Simulation summary

Crystal	Symmetry	Theory	Result
ordered Ba0.5Sr0.5Ag2S2	C2/m	r2SCAN meta-GGA	volume 23.3 Å³ per atom
SrCO3	C2/m	r2SCAN meta-GGA	calculated band gap E_g 4.93 eV